- Hf4CN [I41md]: HSE D(E) averaged from about 0.4 eV below to about 0.4 eV above E_F 0.356 states/eV per atom
- Mg2Pt10As3P [C2], on the lattice of Mg2Ni10As3P: GGA-PBEsol D(E) averaged from about 0.4 eV below to about 0.4 eV above E_F 0.342 states/eV per atom
- Ta5S8 [#12], +2.4% biaxial strain in the (100) plane, other dimensions held: r²SCAN+D3(BJ) D(E) averaged from about 0.4 eV below to about 0.4 eV above E_F 0.361 states/eV per atom, energy relative to the unstrained structure 17.07 meV/atom, mean in-plane stress (negative in compression) 6.166 GPa
- Y8C2BiPb3 [#38], +0.8% biaxial strain in the (001) plane: r²SCAN D(E) averaged from about 0.4 eV below to about 0.4 eV above E_F 0.429 states/eV per atom, energy relative to the unstrained structure 1.700 meV/atom, mean in-plane stress (negative in compression) 1.255 GPa